{"formula": "Sc₆RhIn₂", "sg": "P6̄2m", "xc": "r2SCAN", "Sc–Rh nearest-neighbor distance [Å]": 2.66, "Sc–In nearest-neighbor distance [Å]": 3.07}